Computed values

Compound  Symmetry  Method  Remark  Hg2NCl–Hg2NI mixing energy (P63/mmc endmembers as reference) [meV atom⁻¹]
trigonal Cl3Hg8IN4  P-3m1, No. 164  r²SCAN  doubtful: the cell and its end members may not have kept one structure  4.498